compound; symmetry; theory; formation energy [eV per atom]
Ga₂CoCa₂; C2/m; r²SCAN; -0.33